At the PET-OMat-S (machine-learned potential) level, a neutral K interstitial in KNaPdS2 in Cmc21 (50-atom cell, from the pure elements) shows a formation enthalpy of 0.2 eV.
At the vdW-DF-cx level, Ca₃FeN₃ in Cmcm, no. 63 (remark: doubtful: it includes the strain energy of another functional's geometry) shows a formation energy of -1.1 eV/atom.